First-principles data

At the MGGAC level, BeCdZn2O4 in R3m shows a calculated smallest direct gap of 0.955 eV. According to PBEsol, MgMoF6 in R-3 has a lattice constant a of 5.551 Å, a lattice constant c of 13.62 Å, a density of 3.210 g/cm³ and a mean distance to the nearest neighbour of 1.954 Å.